Calculated properties

YTiO3 [No. 167] | GGA-PBE | electronic density of states near the Fermi level (within about 0.2 eV): 0.367 states/eV per atom | near-E_F spin polarization: 88.44 % | largest local spin magnetic moment μ_spin: 0.707 μ_B [lab value: YTiO3 (Pnma): ordered moment = 0.77 μB (powder, for Ti, low temperature, neutron diffraction)]